| compound | case | theory | quadrupole coupling eQVzz/h of ²⁷Al [MHz] | net spin on the atom (in its Voronoi cell) [electrons] |
|---|---|---|---|---|
| AlN | S substitutional on N complexed with a S substitutional on N, charge -1, spin 1/2, about Cs symmetry, nucleus: Al with 4 N at 1.88 to 1.91 Å, 3.27 Å from the atom with the most spin | r²SCAN on HSE06 geometries | -2.67 | 0.010 |